First-principles data

At the DD-PBE0 level, oxygen vacancy (V_O) in amorphous indium hafnium zinc oxide with In:Hf:Zn = 3:1:2 (mean value over the sites) (remark: a learned potential made the glass; not checked against measurements) shows a lowest single-hop vacancy migration barrier, charge +2 of 0.54 eV.